{"compound": "single Al adatom on 3%-biaxially-tensile-strained graphene", "method": "transition-state theory on rev-vdW-DF2 with r2SCAN+rVV10's prefactor", "remark": "the same calculation in r2SCAN+rVV10 missed its lab check on barriers; only a scale, as the barrier is under 3 kT", "per-path rate constant for hopping in the lowest-barrier direction at 100 °C [s⁻¹]": 1e+11, "per-path rate constant for hopping in the lowest-barrier direction at 250 °C [s⁻¹]": 2.4e+11, "per-path rate constant for hopping in the lowest-barrier direction at 400 °C [s⁻¹]": 3.9e+11}
{"compound": "SiH2I2 adsorbed on Si-terminated NbSi2(10-12) precovered with 7.8 CH3 per nm²", "system": "1.53 nm² cell", "method": "optB88-vdW//rev-vdW-DF2", "remark": "the same calculation in rev-vdW-DF2 missed its lab check on clean surfaces; the surface itself rearranges; an adsorbed state may be short-lived; it may split as it lands; may include a further rebuilding of the surface", "E_ads (negative if bound) [eV]": -0.57}
{"compound": "clean GaN(10-10) surface", "system": "surface Ga atom (bonded to 3 N, and to F of the adsorbate; 0.1 Å above the adsorbate-free surface's top heavy atom) beside reacted NF3 (split into N2 (with N from the slab, on Ga) and 3 × F (on Ga)), 1.01 nm⁻² coverage", "method": "r2SCAN ΔSCF on r2SCAN+rVV10 geometries", "remark": "its lab check passed, but had no case like this; other products may be lower", "ΔE_B(Ga 2p3/2) relative to the substrate line [eV]": -0.25, "initial-state contribution to the substrate-referenced gallium 2p3/2 binding-energy shift [eV]": -0.75, "screening component of the substrate-referenced gallium 2p3/2 binding-energy shift [eV]": 0.50}
{"compound": "wurtzite AlN", "space_group": "P63mc", "system": "Cd atom occupying an Al lattice site, charge +1, spin 1, about C1 symmetry, nucleus: Al with 4 N at 1.87 to 1.91 Å, 1.91 Å from the atom with the most spin", "method": "HSE06 hybrid DFT", "remark": "the isotropic part lacks core polarization", "principal ²⁷Al hyperfine coupling of smallest magnitude [MHz]": -10.3, "intermediate-magnitude principal component of A(²⁷Al) [MHz]": -11.6, "largest-magnitude principal value of the ²⁷Al hyperfine tensor [MHz]": -11.8}
{"compound": "Ru(0001), with a quarter layer of O in hcp hollows (2×2)", "system": "Si atom (bonded to 2 H and 2 N) of intact adsorbed SiH2(NHtBu)2, coverage 0.57 per nm²", "method": "PBEsol ΔSCF on r2SCAN+rVV10 geometries", "remark": "not checked against measurements; at best metastable, as a reacted form is lower", "core-level Si 2p3/2 binding-energy shift (relative to Si bonded to 2 H and 2 N in gaseous SiH2(NHtBu)2, after adding the adsorbate-free surface's work function) [eV]": -0.24}
{"compound": "amorphous indium gallium zinc oxide with an atomic ratio of In:Ga:Zn = 1:4:1", "system": "O atom (bonded to 3 Ga and 1 Zn; 2.92 Å from the defect) at interstitial H (charge +1; as a hydroxyl; nearest metals Zn at 2.5 Å, Ga at 2.5 Å, Ga at 2.6 Å, Zn at 2.6 Å and Ga at 2.7 Å)", "method": "r2SCAN meta-GGA", "remark": "such values missed their lab check; a learned potential made the glass", "¹⁷O quadrupolar coupling constant C_Q [MHz]": 3.95, "EFG tensor asymmetry": 0.65}
{"compound": "amorphous SiO2 surface model (OH coverage = 4.1 nm⁻²)", "system": "band of the Si-O stretch of OH bonded to Si (mixed with the motion of the slab's own bonds; the higher in wavenumber of 2 such; 4 modes per cell) at the reacting site before the step O-H* + O-MoOCl3* → (O)2MoOCl2* + HCl (earlier: MoOCl4 binds at O-H and loses Cl as HCl), slab model with a cell area of 1.5 nm²", "method": "r2SCAN+rVV10", "remark": "such values missed their lab check in r2SCAN+rVV10; one small patch, and a learned potential made the glass", "harmonic frequency ω of the band's lowest-frequency mode [cm-1]": 990, "ω_harm (highest mode of the band) [cm-1]": 1046}
{"compound": "Ga(OH)2(H2O)-OSi(OH)3 (cluster model of gallium silicate) undergoing acid hydrolysis of its Ga-O bond by H3O⁺ in water", "system": "explicit solvation by 3 extra waters, 1 molar etchant, hydrolytic mechanism", "method": "PBE0-D3(BJ)/SMD//B3LYP-D4", "remark": "this method missed its lab check; the change with temperature is unreliable; the metal has fewer neighbors than in many solids, so may react far more easily than its film; the metal may hold too few waters; ωB97M-V's barriers on metals are below measured ones; forms with a further bridge, which can be much lower, were left out", "base-10 logarithm of the per-bond Eyring rate in s⁻¹ at 80 °C and an etchant concentration of 1 mol L⁻¹": 8.1}